Simulation summary

| Formula | Space group | Theory | E_f [eV/atom] |
|---|---|---|---|
| Pb3P4 | P-43m | revTPSS | 0.4 |